DFT results

r2SCAN+rVV10 predicts that tetragonal Cs$_{2}$I$_{6}$Pd (space group #139) (remark: without LO-TO splitting) has a top zone-centre optical mode of 208 cm-1.
r2SCAN+rVV10 gives rhombohedral GaO$_{2}$Pt (space group #166) a D$_{calc}$ of 11.11 g/cm^3, a formation energy ΔE$_{cp}$ relative to the most competing phases of 30 meV atom⁻¹, a cohesive energy of 5.16 eV/atom and a D(E$_{F}$) of 0.12 per eV per atom.
linear response in PBEsol predicts that tetragonal CuHLiPd$_{2}$ (space group #123) has an electron-phonon coupling parameter λ$_{el}$-ph of 0.33.
r²SCAN predicts that Ca2Mg3Ag (space group P63/mmc) has a hyperbolic window width ΔE of 0.00 eV, a CIELAB chroma of 11, a CIE L* of 92, a color coordinate a* of -3, a CIE b* of 11 and a minimum plasma frequency over polarization directions of 4.47 eV.
r²SCAN gives tetragonal Ag$_{2}$Br$_{4}$Sr (space group #139) an ion-clamped dielectric constant of 4.07, a lowest optical phonon frequency of 30 cm-1, a highest Γ-point phonon frequency including LO–TO splitting of 198 cm-1 and a ν(Ag) for oscillation in unison with its own images of 50 cm-1.
r²SCAN gives NaLiNb2O6 (space group Pc) a maximum thickness-extensional electromechanical coupling k_t² of 42.6 %, a d$_{33}$,max of 73.0 pC/N, an e$_{33}$,max of 5.31 C m⁻², a largest thin-film transverse piezoelectric coefficient e31,f of 5.40 C m⁻², a maximum longitudinal piezoelectric voltage coefficient of 105.7 mV m/N and a (e$_{31}$,f²/ε)_max of 52.8 GPa.
r2SCAN's bands fitted to HSE06's (with spin-orbit coupling) predicts that trigonal AlBa$_{2}$NbO$_{6}$ (space group #164) (temperature: 600, bands: hse06, doping: 21) has a signed HSE06+SOC energy gap of the underlying bands (negative = overlap) of 4.27 eV.
PBE gives cubic NPbSr$_{3}$ (space group #221) a total magnetic moment per atom of 0.00 μB/atom.